Simulation summary

When the reaction COH* → CO* + H* on Al/Cu-terminated η2-CuAl(001) (axes b < c < a) is calculated with rev-vdW-DF2 (remark: this method missed its lab check), the activation barrier from the adsorbed reactant is 0.73 eV.
We ran r2SCAN+rVV10//rev-vdW-DF2 on the reaction SiI2N(C(CH3)(NCH(CH3)2))(CH(CH3)2)* → iPr-amd* + SiI2* on Ni/Si-terminated NiSi(010) (axes b < a < c) (iPr-amd: N,N'-diisopropylacetamidinate) (remark: the same calculation in rev-vdW-DF2 missed its lab check) and found that its activation barrier from the adsorbed reactant is 0.73 eV.